Task: estimate the RPBE result for diffusion of the pair of substitutional Ti and a vacancy on Al sites along the Σ3 (112)[1-10] symmetric tilt grain boundary in L12 Al3Sc (remark: not checked against measurements; not relaxed in its magnetic state).
Answer: ΔE_seg (reference: same defect in bulk Al3Sc, negative = segregation favored) -1.22 eV